Simulation summary

[DFT-PBEsol] HfZrTi2S8, sheet: ionisation energy = 6.00 eV
[DFT-r2SCAN] Fe2Ni [No. 62]: magnetic moment = 2.08 μB per atom
[AM05] Au6Ag5In [No. 71]: density of states within about 0.4 eV of the Fermi energy = 0.277 states/eV per atom
[DFT-HSE06] BaGaSnH [P3m1], (11-20) surface, 9.0 Å film: computed minimum vertical band gap = 0.879 eV
[r²SCANh] LiNbO3-type magnesium metatitanate, substitutional Ca impurity at the Ti site, substitution level 1/8: computed widest gap in the density of states around EF = 2.607 eV, computed occupied-unoccupied gap = 1.593 eV, net spin magnetic moment per cell = 2 Bohr magnetons, largest on-site spin moment = 0.625 Bohr magnetons [measured: undoped MgTiO3 (R-3): band gap = 3.7 eV (298 K)]
[DFT-PBEsol] Mg3Au4Zn [P4/mmm], (110) surface, 6.9 Å film: density of states within about 0.2 eV of the Fermi energy = 0.282 states/eV per atom
[DFT-PBEsol] PdAu4Al [No. 38]: ΔEf = -0.28 eV/atom
[DFT-HSE06] TaCu2Al [No. 99], substitutional Cd impurity at the Al site, substitution level 1/8: density of states within about 0.4 eV of the Fermi energy = 0.310 states/eV per atom
[DFT-PBEsol] Sn3Se2S4, 2D sheet: ionisation energy = 6.43 eV
[DFT-HSE06] copper germanium selenide (0 1 0) surface [No. 36], 10.1 Å thin film: mean nearest-neighbour (NN) spacing = 2.356 Å, film thickness (nucleus to nucleus) = 8.345 Å, shortest interatomic contact = 2.258 Å
[HSE06+D3(BJ)] ScTeSe4 [No. 12], 2D sheet, 3 monolayers: computed band-gap energy = 0.00 eV
[DFT-r2SCAN] MgY2S4 [No. 36]: a-axis length = 3.784 Å, cell length b = 12.48 Å, unit-cell parameter c = 12.85 Å
[SCAN] GeTe2 [I-42d]: computed band-gap energy = 0.00 eV [measured: GeTe2 (phase not stated): optical gap = 0.82 eV (film, annealed at 100 °C, partly crystallised, Tauc plot)]
[DFT (LDA)] TiSnS2Se2 [No. 8] (remark: doubtful: the average over energy may be far from the value at the Fermi level itself, and can even change the other way): density of states within about 0.4 eV of the Fermi energy = 0.318 states/eV per atom
[DFT-PBEsol] ScPtNiSn [No. 216], neutral Sn-site vacancy, 32-atom supercell, elemental reference states: E_form = 2.80 eV
[DFT-r2SCAN] Ba3InSe4Cl [No. 140], substitutional Sn impurity at the In site, substitution level 1/4: net spin magnetic moment per cell = 1 Bohr magnetons, largest on-site spin moment = 0.189 Bohr magnetons
[DFT-PBEsol] Ga3PSb2 [No. 156], substitutional Ge impurity at the Ga site (next to 1 P and 3 Sb), Ge doping level: 8.33%: a-axis length = 4.194 Å, unit-cell parameter c = 10.20 Å, mean dopant–neighbour distance over the 4 closest atoms = 2.575 Å, ΔV/V (per-atom volumes) = 0.908 %
[DFT-r2SCAN] SnSi15 [No. 8], neutral Sn-on-Si antisite (site 4 of 15), supercell size: 48 atoms: computed occupied-unoccupied gap = 0.000 eV
[r²SCAN+D3(BJ)] NbTi5C6 [No. 164], neutral C-site vacancy (site 2 of 3), 48-atom supercell, elemental reference states (remark: doubtful: it includes the strain energy of another functional's geometry): E_form = 1.31 eV
[DFT-HSE06] ZrV4W [No. 216], neutral Zr-site vacancy, 24-atom supercell, elemental reference states (remark: doubtful: it includes the strain energy of another functional's geometry): E_form = 5.75 eV
[DFT-HSE06] NiAu5, (100) slab, ~13 Å thick ({100} of the parent tetragonal lattice), outermost Au replaced by Ag: density of states within about 0.2 eV of the Fermi energy = 0.338 states/eV per atom
[DFT-HSE06] manganese(II) tungstate [No. 2], neutral W-site vacancy, 36-atom supercell, elemental reference states (remark: doubtful: it includes the strain energy of another functional's geometry): E_form = 8.60 eV
[r²SCAN+rVV10] L12 Mn3Sb [Pm-3m], (111) surface, 4.3 Å film: density of states within about 0.2 eV of the Fermi energy = 0.765 states/eV per atom, spin polarisation near the Fermi level = -52.87 %, largest on-site spin moment = 4.104 Bohr magnetons
[HSE12s] RbCu2I3 [Pnma], (100) surface, 13.9 Å film: computed minimum vertical band gap = 3.740 eV
[r²SCAN+D3(BJ)] HgIrCl6 [No. 5], 2D sheet, 2 monolayers: workfunction = 7.10 eV
[HSE12s] Ag2Cu5 (1 0 1) surface [No. 139], 8.2 Å thin film (remark: doubtful: the k-mesh, or the interpolation on it, may be too coarse): workfunction = 4.15 eV
[DFT-HSE06] Zr5GeSb3 [No. 193]: density of states within about 0.4 eV of the Fermi energy = 0.376 states/eV per atom
[optB88-vdW] Li7TaO6 [No. 146], substitutional Sn impurity at the Li site (site 1 of 3), substitution level 1/14 (remark: doubtful: it includes the strain energy of another functional's geometry): substitution energy = 5.94 eV
[DFT-PBEsol] Mg2RuPt9 [No. 123], neutral Mg-site vacancy, supercell size: 24 atoms: density of states within about 0.4 eV of the Fermi energy = 1.018 states/eV per atom
[SevenNet-0 (machine-learned potential)] YSc2S3 (10-10) surface [No. 164], 12.9 Å thin film: surface energy per unit area = 0.94 J/m²
[DFT-PBEsol] Cr2InSe4 [No. 141], substitutional Zn impurity at the In site, substitution level 1/4: density of states within about 0.4 eV of the Fermi energy = 0.324 states/eV per atom, spin polarisation near the Fermi level = 32.38 %, net spin magnetic moment per cell = 25.31 Bohr magnetons, largest on-site spin moment = 3.033 Bohr magnetons
[DFT-HSE06] Sc2ZrNi4Si4 [No. 71], substitutional Ga impurity at the Si site (6-fold site), substitution level 1/16: density of states within about 0.4 eV of the Fermi energy = 0.362 states/eV per atom